As measured, unstrained O2Sn (P42/mnm) has a refractive index of 2.1. GGA-PBEsol predicts that alpha-PbO2-type O$_{2}$Sn (-3% biaxial strain in the (100) plane) has an onset of strong absorption (10 per μm) of 3.557 eV, a reflectance at 589 nm of 15.50 %, a refractive index at 589 nm of 2.290, an extinction coefficient at 589 nm of 0.132, a refractive index at 193 nm of 2.186 and an extinction coefficient at 193 nm of 0.743. LDA predicts that Ga$_{4}$LiMgRh$_{8}$Zn$_{2}$ [I4/mmm, tetragonal] has a density of states within about 0.4 eV of the Fermi level of 0.431 states/eV per atom. GW (G0W0@PBE) predicts that CrSe$_{4}$Te$_{2}$W$_{2}$ [P3m1, trigonal] has a calculated band gap of 0.78 eV. MACE-MPA-0 (machine-learned potential) predicts that monoclinic HO$_{2}$Tb has a volume of 11.5 Å³ per atom. LDA predicts that VRuGa [P63/mmc] has a density of states within about 0.2 eV of the Fermi level of 0.715 states/eV per atom. PET-OMat-S (machine-learned potential) predicts that MoCr3Al2C2 [P3m1] has a volume of 11.7 Å³ per atom. GGA-PBEsol predicts that MnNi$_{2}$Pt [P4/mmm, tetragonal] has a density of states within about 0.2 eV of the Fermi level of 1.056 states/eV per atom, a mean Fermi velocity of 2.581 10⁵ m/s, a spin polarisation near the Fermi level of 16.35 %, a shear modulus (Hill average) of 103.1 GPa, a Young's modulus (Hill average) of 266.7 GPa and an elastic constant C11 of 303.6 GPa. vdW-DF3-opt1 gives F$_{8}$Ga$_{2}$Pd [C2/m, monoclinic] (remark: doubtful: it includes the strain energy of another functional's geometry) a formation energy of -2.04 eV per atom.